Calculated properties

Calculations on In2O3 (Ia-3) doped on In sites at an atomic ratio Nb/(Nb + In) = 6.25% (1.9×10²¹ cm⁻³) (neutral impurity under periodic boundary conditions, site surrounded by 6 O, site-symmetry group 2, cell held at the undoped r2SCAN lattice, without spin-orbit coupling) with HSE06 on r2SCAN geometries (remark: not checked against measurements; another form is close in energy, and other methods may prefer it) yield a Nb character of the CBM of 1.3 % and a difference in conduction band edge energy between spin channels (minority minus majority) of -0.121 eV.